tetragonal PbAl2TiO6 (space group I-42m, tetragonal), at 5 gigapascals by AM05 => electron effective mass m* 1.42 m_0
trigonal HfSn2SiO8 (space group P3m1, trigonal) by DFT-r2SCAN => electron effective mass m* 0.70 m_0
Zn3HgS2Se2 (space group Cm) by DFT (LDA) => electron effective mass m* 0.07 m_0
rhombohedral InBN2 (space group R3m, rhombohedral), at 2.5 gigapascals by optB88-vdW => electron effective mass m* 0.17 m_0